First-principles data

Calculations on the gas-phase protolysis Rh(acac)(cod) + (CH3)3CNH2 → Rh((CH3)3CNH)(cod) + Hacac (Hacac: acetylacetone (enol), acac: acetylacetonate, cod: 1,5-cyclooctadiene) with PBE0-D3(BJ)//ωB97X-D3(BJ) (remark: the same calculation in ωB97M-V missed its lab check on transition metals' reaction enthalpies) yield a ΔrH(298 K) of 143.2 kJ/mol. Calculations on the gas-phase ligand exchange Cu(hfac)(cod) + AlH3 → CuH(cod) + AlH2(hfac) (cod: 1,5-cyclooctadiene, hfac: hexafluoroacetylacetonate) with r²SCAN-D4//ωB97X-D3(BJ) (remark: not checked against measurements) yield a ΔrH(298 K) of -53.0 kJ/mol. Calculations on the protolytic elimination of HCl from HfHCl3 + H2 to form HfH2Cl2 in the gas phase with PBE0-D3(BJ)//ωB97X-D3(BJ) (remark: the same calculation in ωB97M-V missed its lab check on transition metals' reaction enthalpies) yield a ΔrH(298 K) of 198.4 kJ/mol. Calculations on the gas-phase protolysis Pt(MeCp)(CH3)2Cl + HCl → Pt(MeCp)(CH3)Cl2 + CH4 with PW6B95-D3(BJ)//ωB97X-D3(BJ) (remark: the same calculation in ωB97M-V missed its lab check on transition metals' reaction enthalpies) yield a ΔrH(298 K) of -58.1 kJ/mol. With PW6B95-D3(BJ)//ωB97X-D3(BJ), we obtain for the gas-phase reaction of the rhodium amidinate complex Rh(Me-amd)(CO)2 with atomic oxygen to form Rh(CH3NC(CH2)NCH3)(CO)2 and OH (Me-amd: N,N'-dimethylacetamidinate) (remark: the same calculation in ωB97M-V missed its lab check on transition metals' reaction enthalpies) a ΔrH(298 K) of -29.6 kJ/mol. With PBE0-D3(BJ)//ωB97X-D3(BJ), we obtain for the protolytic elimination of HCl from WCl2F3 + HF to form WClF4 in the gas phase (remark: the same calculation in ωB97M-V missed its lab check on transition metals' reaction enthalpies; strong spin-orbit coupling is left out) a ΔrH(298 K) of -1.9 kJ/mol. Calculations on the gas-phase abstraction Ru(cod)(CO)3 + OH → Ru(cyclo[CH2CH2CHCHCH2CHCHCH])(CO)3 + H2O (cod: 1,5-cyclooctadiene) with PBE0-D3(BJ)//ωB97X-D3(BJ) (remark: the same calculation in ωB97M-V missed its lab check on transition metals' reaction enthalpies) yield a ΔrH(298 K) of -135.1 kJ/mol. With r²SCAN-D4//ωB97X-D3(BJ), we obtain for the gas-phase protolysis Pt(CH3)2(cod) + CH3SH → Pt(CH3S)(CH3)(cod) + CH4 (cod: 1,5-cyclooctadiene) (remark: the same calculation in ωB97M-V missed its lab check on transition metals' reaction enthalpies) a ΔrH(298 K) of -111.8 kJ/mol. With ωB97M-V//ωB97X-D3(BJ), we obtain for the vapor-phase conversion of IrH(CO)3 into IrH2(CH3)(CO)3 via CH4 oxidative addition (remark: this method missed its lab check on transition metals' reaction enthalpies) a ΔrH(298 K) of -1.8 kJ/mol, a ΔGr at 1 bar and 100 °C of 51.2 kJ/mol, a ΔGr at 1 bar and 200 °C of 65.8 kJ/mol, a ΔGr at 1 bar and 300 °C of 80.2 kJ/mol and a ΔGr at 1 bar and 400 °C of 94.5 kJ/mol. Calculations on the bimolecular gas-phase exchange PtF6 + SiH(CH3)3 → PtHF5 + SiF(CH3)3 with CCSD(T)//ωB97X-D3(BJ) (remark: not checked against measurements; a large T1 diagnostic; a species has a lower, rearranged form; strong spin-orbit coupling is left out) yield a ΔrH(298 K) of -244.3 kJ/mol. With PW6B95-D3(BJ)//ωB97X-D3(BJ), we obtain for the gas-phase ligand exchange Cu(dmap)2 + SiH(CH3)3 → CuH(dmap) + Si(CH3)3(OCH(CH2N(CH3)2)(CH3)) (dmap: 1-dimethylamino-2-propoxide) (remark: not checked against measurements) a ΔrH(298 K) of 39.4 kJ/mol. With PBE0-D3(BJ)//ωB97X-D3(BJ), we obtain for the bimolecular gas-phase exchange TiHBr3 + AlH3 → TiH2Br2 + AlH2Br (remark: not checked against measurements) a ΔrH(298 K) of 38.3 kJ/mol. Calculations on the gas-phase protolysis MoOClI3 + HI → MoOI4 + HCl with r²SCAN-D4//ωB97X-D3(BJ) (remark: the same calculation in ωB97M-V missed its lab check on transition metals' reaction enthalpies) yield a ΔrH(298 K) of 4.4 kJ/mol. Calculations on the bimolecular gas-phase exchange SiCl3CH3 + Al(CH3)3 → SiCl2(CH3)2 + Al(CH3)2Cl with r²SCAN-D4//ωB97X-D3(BJ) (remark: not checked against measurements) yield a ΔrH(298 K) of -89.9 kJ/mol. Calculations on the gas-phase reaction Mo(CO)5 + SiH3NHSiH3 → MoH(N(SiH3)2)(CO)5 (second reactant: a molecular model of an imide bridge; surface modeled: silicon nitride) with r²SCAN-D4//ωB97X-D3(BJ) (remark: not checked against measurements; the path may end in a higher isomer of the product) yield a ΔrH(298 K) of 28.5 kJ/mol. Calculations on the gas-phase ligand exchange TiH3Br + AlH3 → TiH4 + AlH2Br with ωB97M-V//ωB97X-D3(BJ) (remark: not checked against measurements) yield a ΔrH(298 K) of 44.3 kJ/mol, a ΔGr at 1 bar and 100 °C of 45.1 kJ/mol, a ΔGr at 1 bar and 200 °C of 45.3 kJ/mol, a ΔGr at 1 bar and 300 °C of 45.5 kJ/mol and a ΔGr at 1 bar and 400 °C of 45.6 kJ/mol. With CCSD(T)//ωB97X-D3(BJ), we obtain for the protolytic elimination of CH4 from SiHCl(CH3)2 + HCl to form SiHCl2CH3 in the gas phase a ΔrH(298 K) of -93.0 kJ/mol. With ωB97M-V//ωB97X-D3(BJ), we obtain for the silylation channel of the gas-phase CoCl2 + Si2H6 reaction leading to Co(SiH3)Cl + SiH3Cl (remark: not checked against measurements) a ΔrH(298 K) of 50.0 kJ/mol, a ΔGr at 1 bar and 100 °C of 44.9 kJ/mol, a ΔGr at 1 bar and 200 °C of 43.7 kJ/mol, a ΔGr at 1 bar and 300 °C of 42.5 kJ/mol and a ΔGr at 1 bar and 400 °C of 41.5 kJ/mol. With ωB97M-V//ωB97X-D3(BJ), we obtain for the protolytic elimination of HCl from PtClI(CO)2 + HI to form PtI2(CO)2 in the gas phase (remark: this method missed its lab check on transition metals' reaction enthalpies) a ΔrH(298 K) of -52.6 kJ/mol, a ΔGr at 1 bar and 100 °C of -47.5 kJ/mol, a ΔGr at 1 bar and 200 °C of -45.6 kJ/mol, a ΔGr at 1 bar and 300 °C of -43.7 kJ/mol and a ΔGr at 1 bar and 400 °C of -41.6 kJ/mol. Calculations on the gas-phase protolysis MoHCp(CO)3 + HCOOH → MoH(HCOO)(CO)3 + CpH with ωB97M-V//ωB97X-D3(BJ) (ωB97X-V for some structures) (remark: this method missed its lab check on transition metals' reaction enthalpies) yield a ΔrH(298 K) of 129.1 kJ/mol, a ΔGr at 1 bar and 100 °C of 122.0 kJ/mol, a ΔGr at 1 bar and 200 °C of 120.1 kJ/mol, a ΔGr at 1 bar and 300 °C of 118.3 kJ/mol and a ΔGr at 1 bar and 400 °C of 116.5 kJ/mol. Calculations on the Sn(CH2)(CH3)3 + OH abstraction channel of the gas-phase O + Sn(CH3)4 reaction with CCSD(T)//ωB97X-D3(BJ) yield a ΔrH(298 K) of 2.6 kJ/mol. With PW6B95-D3(BJ)//ωB97X-D3(BJ), we obtain for the protolytic cleavage of a ligand from HfI4 by (CH3)2NNH2 yielding Hf(CH3N(CH3)NH)I3 and HI in the gas phase (remark: the same calculation in ωB97M-V missed its lab check on transition metals' reaction enthalpies) a ΔrH(298 K) of -2.8 kJ/mol. Calculations on the protolytic elimination of HCl from BCl(OCH3)2 + CH3OH to form B(OCH3)3 in the gas phase with r²SCAN-D4//ωB97X-D3(BJ) yield a ΔrH(298 K) of -42.9 kJ/mol. Calculations on the formation of MoO(GeH2Cl)Cl3 from MoOCl4 and GeH2 via gas-phase insertion with CCSD(T)//ωB97X-D3(BJ) (remark: the same calculation in ωB97M-V missed its lab check on transition metals' reaction enthalpies) yield a ΔrH(298 K) of -224.0 kJ/mol.